DFT results

bare Ag(111), ordered monolayer of the carboxylic acid C7H6O2 (R-COOH → RCOO* + ½ H2, R = phenyl), 3.97 molecules per nm², 2 per cell by rev-vdW-DF2 (remark: not checked against measurements) => energy change per molecule on reaction of the gas with the uncoated surface (negative if energy is released) -0.57 eV, reaction energy per unit area relative to the uncoated surface and gas-phase molecules (negative = favorable) -2.3 eV/nm², bare-substrate work function 4.78 eV
aluminum at the [1-10] tilt Σ11 (113) symmetric coincidence-site-lattice grain boundary in FCC Au, lowest-energy interstitial site, one solute atom per 0.71 nm² by r2SCAN (remark: this method missed its lab check) => segregation energy relative to a substitutional site in bulk Au (negative = favorable segregation) 0.56 eV